First-principles data

PET-OMat-S (machine-learned potential) gives In5N2Sb3 in Imm2 (remark: doubtful: it relaxed to a cell whose proportions differ from the given one's by over 8%; without LO-TO splitting) a highest optical phonon frequency at Γ of 521 cm^-1. HSE06 predicts that NaHTe in P21/m (remark: without LO-TO splitting) has a highest optical phonon frequency at Γ of 2074 cm^-1. PET-OMat-S (machine-learned potential) gives Ir2CoAl2 in I4/mmm (remark: without LO-TO splitting) a highest optical phonon frequency at Γ of 384 cm^-1. PET-MAD-S 1.6 (machine-learned potential) gives Cs2NbCl4I2 in I4/mmm (remark: without LO-TO splitting) a highest optical phonon frequency at Γ of 307 cm^-1. PET-MAD-S 1.6 (machine-learned potential) gives BaAg2SiSe4 in I-42m (remark: without LO-TO splitting) a highest optical phonon frequency at Γ of 399 cm^-1. r2SCAN+D3(BJ) gives Hf3Se2Te4 in P-3m1 (remark: without LO-TO splitting) a highest optical phonon frequency at Γ of 209 cm^-1. PET-MAD-S 1.6+D3(BJ) (machine-learned potential) predicts that gallium antimonate in P1 (remark: without LO-TO splitting) has a highest optical phonon frequency at Γ of 977 cm^-1. PET-OMAD-S (machine-learned potential) predicts that Mo2Ga2C in P63/mmc (remark: without LO-TO splitting) has a highest optical phonon frequency at Γ of 641 cm^-1. SevenNet-0 (machine-learned potential) gives Cs2N3Cl in P4/mbm (remark: without LO-TO splitting) a highest optical phonon frequency at Γ of 2108 cm^-1. HISS predicts that BaCdO2 in P4/mmm (remark: without LO-TO splitting) has a highest optical phonon frequency at Γ of 421 cm^-1. r2SCAN predicts that Hg4SSe2Te in P-4m2 (remark: without LO-TO splitting) has a highest optical phonon frequency at Γ of 220 cm^-1. PBEsol predicts that CdGeO3 in R-3c (remark: without LO-TO splitting) has a highest optical phonon frequency at Γ of 721 cm^-1. PET-OMAD-S (machine-learned potential) predicts that Na4HClBr2 in P2/m (remark: without LO-TO splitting) has a highest optical phonon frequency at Γ of 489 cm^-1. rVV10 gives SiP4Se7 in P-3m1 (remark: without LO-TO splitting) a highest optical phonon frequency at Γ of 326 cm^-1. PET-OMat-S (machine-learned potential) gives Fe3Co4Sn in P4/mmm (remark: without LO-TO splitting) a highest optical phonon frequency at Γ of 270 cm^-1. PET-MAD-S 1.6 (machine-learned potential) gives YAu2Al2 in I4/mmm (remark: without LO-TO splitting) a highest optical phonon frequency at Γ of 313 cm^-1. MACE-MPA-0 (machine-learned potential) predicts that ZrInAl2 in P4/mmm (remark: without LO-TO splitting) has a highest optical phonon frequency at Γ of 267 cm^-1. MACE-MPA-0 (machine-learned potential) gives Ga8Te3Se in Amm2 (remark: without LO-TO splitting) a highest optical phonon frequency at Γ of 128 cm^-1. MACE-MPA-0 (machine-learned potential) gives K2CdGeO4 in I-4 (remark: without LO-TO splitting) a highest optical phonon frequency at Γ of 691 cm^-1. r2SCAN+D3(BJ) gives antimony(V) chloride in P21/c (remark: without LO-TO splitting) a highest optical phonon frequency at Γ of 388 cm^-1. SevenNet-0 (machine-learned potential) gives CrGa2As2 in Ibam (remark: without LO-TO splitting) a highest optical phonon frequency at Γ of 216 cm^-1. rVV10 predicts that C28H16S2 in P21/c (at 6 GPa) (remark: without LO-TO splitting) has a highest optical phonon frequency at Γ of 3255 cm^-1. PET-OMAD-S (machine-learned potential) gives MgCd2ZnTe4 in P3m1 (remark: without LO-TO splitting) a highest optical phonon frequency at Γ of 265 cm^-1. HSE06 gives LuFeNO in P4/mmm (remark: without LO-TO splitting) a highest optical phonon frequency at Γ of 553 cm^-1. PET-MAD-S 1.6+D3(BJ) (machine-learned potential) predicts that Cd4BeS5 in I-4m2 (remark: without LO-TO splitting) has a highest optical phonon frequency at Γ of 531 cm^-1. SevenNet-0 (machine-learned potential) predicts that Ag7Cu in C2/m (remark: without LO-TO splitting) has a highest optical phonon frequency at Γ of 175 cm^-1. r2SCAN gives BeCd3S2Te2 in R3m (remark: without LO-TO splitting) a highest optical phonon frequency at Γ of 575 cm^-1. LDA gives InGaSb2 in P3m1 (remark: without LO-TO splitting) a highest optical phonon frequency at Γ of 214 cm^-1. PBEsol gives CaCu6Ge2 in P4/mmm (remark: without LO-TO splitting) a highest optical phonon frequency at Γ of 260 cm^-1. PET-OMat-S (machine-learned potential) predicts that HfTaGe in P4/nmm (remark: without LO-TO splitting) has a highest optical phonon frequency at Γ of 236 cm^-1. SevenNet-0 (machine-learned potential) predicts that Ti4CdC2As in P-6m2 (remark: without LO-TO splitting) has a highest optical phonon frequency at Γ of 503 cm^-1. MACE-MPA-0 (machine-learned potential) gives ZrMoN2 in R-3m (remark: without LO-TO splitting) a highest optical phonon frequency at Γ of 430 cm^-1.